evGW0@r2SCAN gives ordered Hg<sub>0.25</sub>Zn<sub>0.75</sub>S (No. 156) (biaxially strained by +2% in the (0001) plane) a computed band gap of 2.06 eV.